First-principles data

Calculations on an H atom (neighbours Zn at 1.76 Å (which has 4 O), Zn at 1.80 Å (4 O); nearest O at 2.29 and 2.41 Å) with the most spin in its sphere at interstitial H (charge 0; as H on metal; nearest metals Zn at 1.8 Å, Zn at 1.8 Å, Zn at 2.4 Å, Zn at 3.0 Å and Zn at 3.1 Å) in amorphous In-Zn oxide (In:Zn = 1:3) with DFT (r2SCAN) (remark: a learned potential made the glass; the structure isn't a minimum in HSE06; this form is never the stable one in HSE06) yield an isotropic ¹H hyperfine coupling of 685 MHz, a principal ¹H hyperfine value (smallest in size) of 682 MHz, a principal ¹H hyperfine value (middle in size) of 685 MHz and a principal ¹H hyperfine value (largest in size) of 689 MHz. Calculations on an H atom (neighbours Zn at 1.81 Å (which has 4 O), Zn at 1.94 Å (4 O); nearest O at 2.32 and 2.58 Å) with the most spin in its sphere at interstitial H (charge 0; as H on metal; nearest metals Zn at 1.8 Å, Zn at 1.9 Å, Ga at 2.5 Å, Zn at 2.8 Å and Ga at 3.2 Å) in amorphous InGaZnO4 cooled from the melt at 3 K/ps with HSE06 on r2SCAN geometries (remark: a learned potential made the glass; the structure isn't a minimum in HSE06; this form is never the stable one in HSE06) yield an isotropic ¹H hyperfine coupling of 870 MHz, a principal ¹H hyperfine value (smallest in size) of 869 MHz, a principal ¹H hyperfine value (middle in size) of 870 MHz and a principal ¹H hyperfine value (largest in size) of 871 MHz. Calculations on an H that isn't a hydroxyl's at an O vacancy holding one H (charge 0; with one electron trapped on metals) in amorphous phase of In-Ga-Zn-O with 1:1:4 cation stoichiometry with HSE06 on r2SCAN geometries (remark: not checked against measurements; a learned potential made the glass; such forms are almost never the stable ones; some sites may ionize in a larger cell) yield an isotropic ¹H hyperfine coupling (mean over 4 sites) of 52 MHz, an isotropic ¹H hyperfine coupling (lowest of 4 sites) of 5 MHz, an isotropic ¹H hyperfine coupling (highest of 4 sites) of 116 MHz and a scatter (1σ) of the isotropic ¹H hyperfine coupling (over 4 sites) of 51 MHz. With HSE06 on r2SCAN geometries, we obtain for an H atom (neighbours Ga at 1.66 Å (which has 3 O), Ga at 1.71 Å (4 O); nearest O at 2.46 and 2.63 Å) at an O vacancy holding one H (charge 0; as H on metal; the missing O was bonded to 3 Ga; nearest metals Ga at 1.8 Å, Ga at 1.9 Å, Ga at 2.2 Å, Ga at 3.3 Å and In at 3.9 Å) in a-InGaO (In:Ga = 1:5) (remark: not checked against measurements; a learned potential made the glass; the structure isn't a minimum in HSE06; this form is never the stable one in HSE06) an isotropic ¹H hyperfine coupling of 9.5 MHz, a principal ¹H hyperfine value (smallest in size) of 7.2 MHz, a principal ¹H hyperfine value (middle in size) of 7.7 MHz and a principal ¹H hyperfine value (largest in size) of 13.5 MHz. Calculations on an H atom (neighbours Zn at 1.72 Å (which has 4 O), Zn at 1.89 Å (5 O); nearest O at 2.04 and 2.38 Å) with the most spin in its sphere at interstitial H (charge 0; as H on metal; nearest metals Zn at 1.7 Å, Zn at 1.9 Å, Zn at 2.7 Å, In at 3.0 Å and Zn at 3.1 Å) in amorphous In-Ga-Zn oxide (In:Ga:Zn = 3:1:2) with HSE06 on r2SCAN geometries (remark: a learned potential made the glass; the structure isn't a minimum in HSE06; this form is never the stable one in HSE06) yield an isotropic ¹H hyperfine coupling of 916 MHz, a principal ¹H hyperfine value (smallest in size) of 913 MHz, a principal ¹H hyperfine value (middle in size) of 914 MHz and a principal ¹H hyperfine value (largest in size) of 921 MHz. Calculations on an H atom (neighbours Zn at 1.67 Å (which has 3 O), Zn at 2.05 Å (4 O), In at 2.15 Å (5 O); nearest O at 2.60 and 2.61 Å) at an O vacancy holding one H (charge 0; as H on metal; the missing O was bonded to 1 In, 1 Ga and 2 Zn; nearest metals Zn at 1.7 Å, Zn at 1.9 Å, Ga at 2.2 Å, In at 2.4 Å and Ga at 3.5 Å) in amorphous phase of In-Ga-Zn-O with 1:4:1 cation stoichiometry with HSE06 on r2SCAN geometries (remark: not checked against measurements; a learned potential made the glass; this form is never the stable one in HSE06) yield an isotropic ¹H hyperfine coupling of 2.3 MHz, a principal ¹H hyperfine value (smallest in size) of 1.1 MHz, a principal ¹H hyperfine value (middle in size) of 1.6 MHz and a principal ¹H hyperfine value (largest in size) of 4.3 MHz. Calculations on an H atom (nearest O at 0.988 and 2.83 Å; its O has Ga at 1.93 Å (which has 4 O), Ga at 1.94 Å (4 O)) at an O vacancy holding two H (charge +1; as one H on metal and a hydroxyl; the missing O was bonded to 3 Ga; nearest metals Ga at 1.9 Å, Ga at 1.9 Å, Ga at 2.5 Å, Ga at 3.3 Å and Ga at 3.5 Å) in Ga2O3 in the amorphous phase with LAK on r2SCAN geometries (remark: not checked against measurements; a learned potential made the glass; this form is never the stable one in HSE06) yield an isotropic ¹H hyperfine coupling of -10.1 MHz, a principal ¹H hyperfine value (smallest in size) of 21.5 MHz, a principal ¹H hyperfine value (middle in size) of -23.4 MHz and a principal ¹H hyperfine value (largest in size) of -28.3 MHz. Calculations on an H atom (neighbours Ga at 1.60 Å (which has 3 O), Zn at 2.14 Å (4 O), Zn at 2.25 Å (3 O); nearest O at 2.59 and 2.68 Å) at an O vacancy holding one H (charge 0; as H on metal; the missing O was bonded to 1 Ga and 3 Zn; nearest metals Ga at 1.7 Å, Zn at 2.2 Å, Zn at 2.3 Å, Zn at 2.7 Å and Zn at 3.3 Å) in amorphous Ga-Zn oxide (Ga:Zn = 1:5) with LAK on r2SCAN geometries (remark: not checked against measurements; a learned potential made the glass; it may ionize in a larger cell; this form is never the stable one in HSE06) yield an isotropic ¹H hyperfine coupling of 8.6 MHz, a principal ¹H hyperfine value (smallest in size) of 7.6 MHz, a principal ¹H hyperfine value (middle in size) of 7.9 MHz and a principal ¹H hyperfine value (largest in size) of 10.2 MHz. With LAK on r2SCAN geometries, we obtain for an H atom (neighbours Ga at 1.57 Å (which has 4 O); nearest O at 2.29 and 2.64 Å) at an O vacancy holding one H (charge 0; as H on metal; the missing O was bonded to 1 In and 2 Ga; nearest metals In at 1.7 Å, Ga at 1.8 Å, In at 2.7 Å, Ga at 2.8 Å and Ga at 3.3 Å) in amorphous In-Ga-Zn oxide (In:Ga:Zn = 1:2:1) (remark: not checked against measurements; a learned potential made the glass; it may ionize in a larger cell; this form is never the stable one in HSE06) an isotropic ¹H hyperfine coupling of 15.5 MHz, a principal ¹H hyperfine value (smallest in size) of 14.5 MHz, a principal ¹H hyperfine value (middle in size) of 14.7 MHz and a principal ¹H hyperfine value (largest in size) of 17.3 MHz. Calculations on an H that isn't a hydroxyl's at interstitial H (charge 0; with a neutral H atom or a hole on O) in amorphous Ga-Zn oxide (Ga:Zn = 1:2) with LAK on r2SCAN geometries (remark: not checked against measurements; a learned potential made the glass; such forms are almost never the stable ones; some sites aren't minima in HSE06; some sites ionize in HSE06) yield an isotropic ¹H hyperfine coupling (mean over 8 sites) of 683 MHz, an isotropic ¹H hyperfine coupling (lowest of 8 sites) of 275 MHz, an isotropic ¹H hyperfine coupling (highest of 8 sites) of 1007 MHz and a scatter (1σ) of the isotropic ¹H hyperfine coupling (over 8 sites) of 234 MHz. Calculations on an H atom (neighbours Zn at 1.70 Å (which has 4 O), In at 2.28 Å (4 O); nearest O at 2.39 and 2.46 Å) with the most spin in its sphere at interstitial H (charge 0; as H on metal; nearest metals Zn at 1.7 Å, In at 2.3 Å, In at 2.5 Å, In at 3.1 Å and Zn at 3.2 Å) in amorphous In-Ga-Zn oxide (In:Ga:Zn = 5:1:6) with LAK on r2SCAN geometries (remark: a learned potential made the glass; the structure isn't a minimum in HSE06; this form is never the stable one in HSE06) yield an isotropic ¹H hyperfine coupling of 730 MHz, a principal ¹H hyperfine value (smallest in size) of 728 MHz, a principal ¹H hyperfine value (middle in size) of 729 MHz and a principal ¹H hyperfine value (largest in size) of 732 MHz. Calculations on an H atom (neighbours Zn at 1.63 Å (which has 2 O), Zn at 1.64 Å (3 O); nearest O at 2.76 and 2.82 Å) at an O vacancy holding one H (charge 0; as H on metal; the missing O was bonded to 1 Ga and 3 Zn; nearest metals Zn at 1.7 Å, Zn at 2.0 Å, Ga at 2.2 Å, Zn at 2.7 Å and Ga at 3.3 Å) in a-GaZnO (Ga:Zn = 1:1) with LAK on r2SCAN geometries (remark: not checked against measurements; a learned potential made the glass; this form is never the stable one in HSE06) yield an isotropic ¹H hyperfine coupling of 110 MHz, a principal ¹H hyperfine value (smallest in size) of 107 MHz, a principal ¹H hyperfine value (middle in size) of 108 MHz and a principal ¹H hyperfine value (largest in size) of 114 MHz. With DFT (r2SCAN), we obtain for an H atom (no metal; nearest O at 2.77 and 2.83 Å; H at 0.766 Å) at an O vacancy holding two H (charge +1; as H2; the missing O was bonded to 2 In, 1 Ga and 1 Zn; nearest metals Ga at 2.0 Å, Zn at 2.6 Å, In at 2.8 Å, In at 3.1 Å and In at 3.6 Å) in amorphous phase of In-Ga-Zn-O with 3:2:1 cation stoichiometry (remark: not checked against measurements; a learned potential made the glass; it may ionize in a larger cell; this form is never the stable one in HSE06) an isotropic ¹H hyperfine coupling of -28.1 MHz, a principal ¹H hyperfine value (smallest in size) of -1.1 MHz, a principal ¹H hyperfine value (middle in size) of -41.4 MHz and a principal ¹H hyperfine value (largest in size) of -41.8 MHz. With LAK on r2SCAN geometries, we obtain for an H atom (neighbours Ga at 1.78 Å (which has 2 O), Zn at 1.80 Å (3 O), In at 2.23 Å (5 O); nearest O at 2.67 and 2.79 Å) at an O vacancy holding one H (charge 0; as H on metal; the missing O was bonded to 1 In, 1 Ga and 1 Zn; nearest metals Zn at 2.0 Å, Ga at 2.2 Å, In at 2.2 Å, Ga at 3.0 Å and Zn at 3.5 Å) in amorphous phase of In-Ga-Zn-O with 2:1:1 cation stoichiometry (remark: not checked against measurements; a learned potential made the glass; the structure isn't a minimum in HSE06; it may ionize in a larger cell; this form is never the stable one in HSE06) an isotropic ¹H hyperfine coupling of 77.4 MHz, a principal ¹H hyperfine value (smallest in size) of 72.6 MHz, a principal ¹H hyperfine value (middle in size) of 72.7 MHz and a principal ¹H hyperfine value (largest in size) of 87.0 MHz. With HSE06 on r2SCAN geometries, we obtain for an H atom (neighbours Zn at 1.64 Å (which has 3 O), Zn at 1.69 Å (3 O); nearest O at 2.67 and 2.79 Å) at an O vacancy holding one H (charge 0; as H on metal; the missing O was bonded to 4 Zn; nearest metals Zn at 1.7 Å, Zn at 1.8 Å, Zn at 2.3 Å, Zn at 3.2 Å and Zn at 3.4 Å) in amorphous In-Zn oxide (In:Zn = 1:2) (remark: not checked against measurements; a learned potential made the glass; this form is never the stable one in HSE06) an isotropic ¹H hyperfine coupling of 8.2 MHz, a principal ¹H hyperfine value (smallest in size) of 6.8 MHz, a principal ¹H hyperfine value (middle in size) of 7.3 MHz and a principal ¹H hyperfine value (largest in size) of 10.5 MHz. Calculations on an H atom (neighbours Zn at 1.75 Å (which has 4 O), Zn at 1.82 Å (3 O); nearest O at 2.33 and 2.44 Å) with the most spin in its sphere at interstitial H (charge 0; as H on metal; nearest metals Zn at 1.7 Å, Zn at 1.8 Å, In at 2.9 Å, In at 3.3 Å and In at 3.5 Å) in amorphous phase of In-Ga-Zn-O with 2:1:2 cation stoichiometry with LAK on r2SCAN geometries (remark: a learned potential made the glass; the structure isn't a minimum in HSE06; this form is never the stable one in HSE06) yield an isotropic ¹H hyperfine coupling of 743 MHz, a principal ¹H hyperfine value (smallest in size) of 740 MHz, a principal ¹H hyperfine value (middle in size) of 742 MHz and a principal ¹H hyperfine value (largest in size) of 746 MHz. Calculations on an H atom (neighbours Ga at 1.63 Å (which has 4 O), Zn at 1.66 Å (3 O); nearest O at 2.55 and 2.62 Å) at an O vacancy holding one H (charge 0; as H on metal; the missing O was bonded to 2 Ga and 1 Zn; nearest metals Zn at 1.8 Å, Ga at 1.8 Å, Ga at 2.4 Å, Ga at 3.0 Å and Ga at 3.3 Å) in a-GaZnO (Ga:Zn = 2:1) with LAK on r2SCAN geometries (remark: not checked against measurements; a learned potential made the glass; this form is never the stable one in HSE06) yield an isotropic ¹H hyperfine coupling of 4.4 MHz, a principal ¹H hyperfine value (smallest in size) of 3.1 MHz, a principal ¹H hyperfine value (middle in size) of 3.8 MHz and a principal ¹H hyperfine value (largest in size) of 6.5 MHz. Calculations on an H atom (neighbours Zn at 1.61 Å (which has 3 O), Zn at 1.74 Å (4 O), Zn at 1.88 Å (4 O); nearest O at 2.17 and 2.47 Å) at interstitial H (charge 0; as H on metal; nearest metals Zn at 1.6 Å, Zn at 1.7 Å, Zn at 1.9 Å, Zn at 3.2 Å and Zn at 3.2 Å) in amorphous phase of In-Ga-Zn-O with 2:1:3 cation stoichiometry with LAK on r2SCAN geometries (remark: a learned potential made the glass; the structure isn't a minimum in HSE06; this form is never the stable one in HSE06) yield an isotropic ¹H hyperfine coupling of 431 MHz, a principal ¹H hyperfine value (smallest in size) of 429 MHz, a principal ¹H hyperfine value (middle in size) of 430 MHz and a principal ¹H hyperfine value (largest in size) of 434 MHz. With DFT (r2SCAN), we obtain for an H atom (neighbours Ga at 1.69 Å (which has 3 O), Zn at 1.85 Å (3 O), Zn at 1.92 Å (3 O); nearest O at 2.55 and 2.73 Å) at an O vacancy holding one H (charge 0; as H on metal; the missing O was bonded to 1 Ga and 3 Zn; nearest metals Zn at 1.8 Å, Ga at 1.8 Å, Zn at 2.9 Å, Zn at 3.4 Å and Zn at 3.4 Å) in amorphous phase of In-Ga-Zn-O with 1:1:2 cation stoichiometry (remark: not checked against measurements; a learned potential made the glass; this form is never the stable one in HSE06) an isotropic ¹H hyperfine coupling of 3.8 MHz, a principal ¹H hyperfine value (smallest in size) of 2.5 MHz, a principal ¹H hyperfine value (middle in size) of 2.9 MHz and a principal ¹H hyperfine value (largest in size) of 6.0 MHz. Calculations on an H atom (neighbours Ga at 1.67 Å (which has 4 O), Ga at 1.94 Å (4 O); nearest O at 2.43 and 2.52 Å) at an O vacancy holding two H (charge +1; as one H on metal and a hydroxyl; the missing O was bonded to 3 Ga; nearest metals Ga at 1.8 Å, Ga at 1.9 Å, Ga at 2.3 Å, Zn at 2.8 Å and Ga at 3.0 Å) in a-GaZnO (Ga:Zn = 5:1) with HSE06 on r2SCAN geometries (remark: not checked against measurements; a learned potential made the glass; this form is never the stable one in HSE06) yield an isotropic ¹H hyperfine coupling of 17.8 MHz, a principal ¹H hyperfine value (smallest in size) of 14.6 MHz, a principal ¹H hyperfine value (middle in size) of 15.3 MHz and a principal ¹H hyperfine value (largest in size) of 23.4 MHz. With LAK on r2SCAN geometries, we obtain for an H atom (neighbours In at 1.86 Å (which has 5 O), In at 1.93 Å (5 O); nearest O at 2.47 and 2.51 Å) at an O vacancy holding one H (charge 0; as H on metal; the missing O was bonded to 3 In; nearest metals In at 1.6 Å, In at 2.1 Å, In at 2.4 Å, In at 3.1 Å and In at 3.8 Å) in In2O3 in the amorphous phase (remark: not checked against measurements; a learned potential made the glass; this form is never the stable one in HSE06) an isotropic ¹H hyperfine coupling of 9.7 MHz, a principal ¹H hyperfine value (smallest in size) of 8.7 MHz, a principal ¹H hyperfine value (middle in size) of 9.0 MHz and a principal ¹H hyperfine value (largest in size) of 11.4 MHz. Calculations on an H atom (neighbours Zn at 1.81 Å (which has 4 O); nearest O at 1.86 and 2.51 Å) with the most spin in its sphere at interstitial H (charge 0; as H on metal; nearest metals Zn at 1.8 Å, Zn at 2.3 Å, Zn at 2.3 Å, Ga at 2.3 Å and Ga at 2.5 Å) in amorphous phase of In-Ga-Zn-O with 4:1:1 cation stoichiometry with DFT (r2SCAN) (remark: a learned potential made the glass; the structure isn't a minimum in HSE06; this form is never the stable one in HSE06) yield an isotropic ¹H hyperfine coupling of 914 MHz, a principal ¹H hyperfine value (smallest in size) of 912 MHz, a principal ¹H hyperfine value (middle in size) of 913 MHz and a principal ¹H hyperfine value (largest in size) of 917 MHz. Calculations on an H atom (neighbours Ga at 1.61 Å (which has 3 O), In at 2.08 Å (5 O); nearest O at 2.65 and 2.67 Å) at an O vacancy holding one H (charge 0; as H on metal; the missing O was bonded to 2 In, 1 Ga and 1 Zn; nearest metals In at 1.9 Å, In at 2.0 Å, In at 2.6 Å, In at 2.8 Å and Ga at 3.4 Å) in amorphous phase of In-Ga-Zn-O with 2:3:1 cation stoichiometry with HSE06 on r2SCAN geometries (remark: not checked against measurements; a learned potential made the glass; this form is never the stable one in HSE06) yield an isotropic ¹H hyperfine coupling of 8.6 MHz, a principal ¹H hyperfine value (smallest in size) of 7.1 MHz, a principal ¹H hyperfine value (middle in size) of 7.6 MHz and a principal ¹H hyperfine value (largest in size) of 11.0 MHz. With DFT (r2SCAN), we obtain for an H atom (neighbours In at 1.87 Å (which has 5 O), In at 2.14 Å (4 O); nearest O at 2.56 and 2.77 Å) at an O vacancy holding one H (charge 0; as H on metal; the missing O was bonded to 3 In; nearest metals In at 2.1 Å, In at 2.1 Å, In at 3.1 Å, In at 3.7 Å and Ga at 3.7 Å) in amorphous phase of In-Ga-Zn-O with 10:1:1 cation stoichiometry (remark: not checked against measurements; a learned potential made the glass; it may ionize in a larger cell; this form is never the stable one in HSE06) an isotropic ¹H hyperfine coupling of 13.7 MHz, a principal ¹H hyperfine value (smallest in size) of 13.0 MHz, a principal ¹H hyperfine value (middle in size) of 13.3 MHz and a principal ¹H hyperfine value (largest in size) of 14.7 MHz.